Computed values

amorphous HfO2, one Ne atom, at one cell's bottleneck, in a ring of 5 Hf and 5 O atoms, centred 0.82 Å from the nearest atom of the undisturbed glass, closest contact Ne to O 2.18 Å, at the transition state by r²SCAN+rVV10 (remark: a learned potential made the glass; bonds of the glass change) -> highest harmonic frequency of the guest (host atoms fixed) 470 cm-1, 2nd highest harmonic vibrational wavenumber of the guest in the rigid glass 160 cm-1
a-SiC:H with 42 at.% H (modeled as Si40C44H60), one He atom, at one cell's bottleneck, in a ring of 14 Si and 14 C atoms, centred 1.23 Å from the nearest atom of the undisturbed glass, closest contact He to H 1.78 Å, at the transition state by r²SCAN+rVV10 (remark: the glass is a bond-switching model) -> highest harmonic frequency of the guest (host atoms fixed) 440 cm-1, 2nd highest harmonic vibrational wavenumber of the guest in the rigid glass 410 cm-1
hydrogenated amorphous silicon carbonitride (SiCN:H) with 39% H (modelled as Si36N22C28H54), one CO2 molecule, at one cell's lowest site, centred 2.77 Å from the nearest atom of the undisturbed glass, closest contact O to H 2.52 Å, at rest by r²SCAN+rVV10 (remark: the glass is a bond-switching model; for the intact gas, which may also react with the glass) -> 7th highest harmonic frequency from the guest-only partial Hessian 70 cm-1, 8th highest harmonic frequency from the guest-only partial Hessian 50 cm-1, 9th highest harmonic frequency from the guest-only partial Hessian 40 cm-1
amorphous hydrogenated carbon (a-C:H) containing 36 at.% hydrogen (C96H54 model), one CO molecule, at one cell's bottleneck, in a ring of 21 C atoms, centred 1.32 Å from the nearest atom of the undisturbed glass, closest contact O to H 2.03 Å, at the transition state by r²SCAN+rVV10 (remark: the glass is a bond-switching model; for the intact gas, which may also react with the glass) -> highest harmonic frequency of the guest (host atoms fixed) 2090 cm-1, 2nd highest harmonic vibrational wavenumber of the guest in the rigid glass 320 cm-1, harmonic wavenumber ν̃ of the 3rd highest guest mode in a rigid glass matrix 260 cm-1, 4th highest harmonic frequency from the guest-only partial Hessian 170 cm-1, 5th highest harmonic frequency from the guest-only partial Hessian 160 cm-1
porous carbon-doped oxide (SiCOH) with a methyl-to-silicon ratio of 2:3 (Si27C18O45H54 supercell), one CH4 molecule, at one cell's lowest site, centred 2.91 Å from the nearest atom of the undisturbed glass, closest contact H to H 2.51 Å, at rest by r²SCAN+rVV10 (remark: the glass is a bond-switching model) -> 13th highest harmonic frequency from the guest-only partial Hessian 90 cm-1
organosilicate glass (SiCOH) with CH2 as a quarter of its bridges (modelled as Si32C16O48H32), one CO2 molecule, at one cell's bottleneck, in a ring of 7 Si and 7 O atoms, centred 2.45 Å from the nearest atom of the undisturbed glass, closest contact O to H 2.58 Å, at the transition state by r²SCAN+rVV10 (remark: the glass is a bond-switching model) -> highest harmonic frequency of the guest (host atoms fixed) 2420 cm-1, 2nd highest harmonic vibrational wavenumber of the guest in the rigid glass 1350 cm-1, harmonic wavenumber ν̃ of the 3rd highest guest mode in a rigid glass matrix 630 cm-1, 4th highest harmonic frequency from the guest-only partial Hessian 620 cm-1, 5th highest harmonic frequency from the guest-only partial Hessian 230 cm-1, 6th highest harmonic frequency from the guest-only partial Hessian 190 cm-1
glassy Si4O5N2, one NH3 molecule, at one cell's lowest site, centred 2.4 Å from the nearest atom of the undisturbed glass, closest contact N to Si 2.04 Å, at rest by r²SCAN+rVV10 (remark: a learned potential made the glass) -> highest harmonic frequency of the guest (host atoms fixed) 3510 cm-1, 2nd highest harmonic vibrational wavenumber of the guest in the rigid glass 3490 cm-1, harmonic wavenumber ν̃ of the 3rd highest guest mode in a rigid glass matrix 3390 cm-1, 4th highest harmonic frequency from the guest-only partial Hessian 1640 cm-1, 5th highest harmonic frequency from the guest-only partial Hessian 1620 cm-1, 6th highest harmonic frequency from the guest-only partial Hessian 1300 cm-1
phosphosilicate glass (PSG) with P:Si = 1:8 (Si32P4O74 model), one He atom, at one cell's lowest site, centred 3.04 Å from the nearest atom of the undisturbed glass, closest contact He to O 3.05 Å, at rest by r²SCAN+rVV10 (remark: the glass is a bond-switching model) -> highest harmonic frequency of the guest (host atoms fixed) 100 cm-1, 2nd highest harmonic vibrational wavenumber of the guest in the rigid glass 60 cm-1
amorphous SiO2 with one OH group to six Si (modelled as Si36O75H6), one CO2 molecule, at one cell's lowest site, centred 2.77 Å from the nearest atom of the undisturbed glass, closest contact O to H 2.69 Å, at rest by r²SCAN+rVV10 (remark: the glass is a bond-switching model) -> 7th highest harmonic frequency from the guest-only partial Hessian 100 cm-1, 8th highest harmonic frequency from the guest-only partial Hessian 70 cm-1, 9th highest harmonic frequency from the guest-only partial Hessian 60 cm-1
amorphous silicon oxyfluoride (SiOF) whose F atomic fraction is 7% (represented by Si36F8O68), one Xe atom, at one cell's bottleneck, in a ring of 10 Si and 10 O atoms, centred 1.17 Å from the nearest atom of the undisturbed glass, closest contact Xe to F 2.80 Å, at the transition state by r²SCAN+rVV10 (remark: the glass is a bond-switching model) -> highest harmonic frequency of the guest (host atoms fixed) 130 cm-1, 2nd highest harmonic vibrational wavenumber of the guest in the rigid glass 110 cm-1
densified a-SiO2, one CH4 molecule, at one cell's bottleneck, in a ring of 8 Si and 8 O atoms, centred 1.65 Å from the nearest atom of the undisturbed glass, closest contact H to O 1.94 Å, at the transition state by r²SCAN+rVV10 (remark: the glass is a bond-switching model) -> 13th highest harmonic frequency from the guest-only partial Hessian 360 cm-1, 14th highest harmonic frequency from the guest-only partial Hessian 260 cm-1
glassy Al2SiO5, one H2O molecule, at one cell's bottleneck, in a ring of 4 Al, 2 Si and 6 O atoms, centred 1.54 Å from the nearest atom of the undisturbed glass, closest contact H to O 1.48 Å, at the transition state by r²SCAN+rVV10 (remark: a learned potential made the glass; bonds of the glass change; for the intact gas, which may also react with the glass; a lower path may be missing) -> highest harmonic frequency of the guest (host atoms fixed) 3710 cm-1, 2nd highest harmonic vibrational wavenumber of the guest in the rigid glass 2970 cm-1, harmonic wavenumber ν̃ of the 3rd highest guest mode in a rigid glass matrix 1660 cm-1, 4th highest harmonic frequency from the guest-only partial Hessian 940 cm-1, 5th highest harmonic frequency from the guest-only partial Hessian 830 cm-1, 6th highest harmonic frequency from the guest-only partial Hessian 590 cm-1
glassy Ta2O5, one H2O molecule, at one cell's lowest site, centred 1.84 Å from the nearest atom of the undisturbed glass, closest contact H to O 1.55 Å, at rest by r²SCAN+rVV10 (remark: a learned potential made the glass; bonds of the glass change; for the intact gas, which may also react with the glass) -> highest harmonic frequency of the guest (host atoms fixed) 3440 cm-1, 2nd highest harmonic vibrational wavenumber of the guest in the rigid glass 2860 cm-1, harmonic wavenumber ν̃ of the 3rd highest guest mode in a rigid glass matrix 1580 cm-1, 4th highest harmonic frequency from the guest-only partial Hessian 990 cm-1, 5th highest harmonic frequency from the guest-only partial Hessian 840 cm-1, 6th highest harmonic frequency from the guest-only partial Hessian 650 cm-1
glassy TiO2, one Ne atom, at one cell's lowest site, centred 2.39 Å from the nearest atom of the undisturbed glass, closest contact Ne to O 2.51 Å, at rest by r²SCAN+rVV10 (remark: a learned potential made the glass) -> highest harmonic frequency of the guest (host atoms fixed) 200 cm-1, 2nd highest harmonic vibrational wavenumber of the guest in the rigid glass 170 cm-1, harmonic wavenumber ν̃ of the 3rd highest guest mode in a rigid glass matrix 130 cm-1
amorphous SiOCN with 11% H (modelled as Si40O40N18C10H14), one CH4 molecule, at one cell's lowest site, centred 2.76 Å from the nearest atom of the undisturbed glass, closest contact H to H 2.38 Å, at rest by r²SCAN+rVV10 (remark: the glass is a bond-switching model) -> 7th highest harmonic frequency from the guest-only partial Hessian 1320 cm-1, 8th highest harmonic frequency from the guest-only partial Hessian 1310 cm-1, 9th highest harmonic frequency from the guest-only partial Hessian 1300 cm-1, 10th highest harmonic frequency from the guest-only partial Hessian 240 cm-1, 11th highest harmonic frequency from the guest-only partial Hessian 200 cm-1, 12th highest harmonic frequency from the guest-only partial Hessian 160 cm-1
amorphous hydrogenated silicon with 10 at.% hydrogen content (simulated as H12Si108), one CH4 molecule, at one cell's bottleneck, in a ring of 9 Si atoms, centred 1.64 Å from the nearest atom of the undisturbed glass, closest contact H to H 1.96 Å, at the transition state by r²SCAN+rVV10 (remark: a learned potential made the glass; bonds of the glass change; a lower path may be missing) -> 13th highest harmonic frequency from the guest-only partial Hessian 320 cm-1, 14th highest harmonic frequency from the guest-only partial Hessian 200 cm-1